A defect pair of hydrogen at an interstitial site and substitutional zirconium on the yttrium site (H_i–Zr_Y) in bixbyite Y2O3 (charge -1, C1 symmetry, local vibrational mode: the 3rd highest of 3) was studied in DFT-r2SCAN, where its deuterium isotopic shift Δν in the harmonic approximation (D substituted for the defect H) equals -252.8 cm-1 and its ν(H)/ν(D) (harmonic, H → D at the defect) equals 1.361.